Computed values

Calculations on the reaction Ge2H6(g) + Cl* → GeH3* + GeH3Cl(g) (exchange with a surface group; the two bonds swap partners) at a surface Ge atom next to Ge on Si(001)-2x1:Cl (2.36 nm² surface cell) with r2SCAN+rVV10 yield a length of the new Ge-Ge bond in the product of 2.43 Å.